Calculations on polar orthorhombic (Pca21) ZrO2 with In on 6.25% of the cation sites and compensating vacancies on 1.56% of the O sites (stress-free, one quasi-random Zr30In2O63 cell, single domain, axis 1 the long one and 3 along the polarization as counted from fluorite) with HSE06 hybrid DFT (remark: not checked against measurements) yield an elastic constant C11 of 337 GPa, an elastic constant C22 of 392 GPa, an elastic constant C33 of 394 GPa, an elastic constant C23 of 132 GPa, an elastic constant C13 of 102 GPa and an elastic constant C12 of 133 GPa.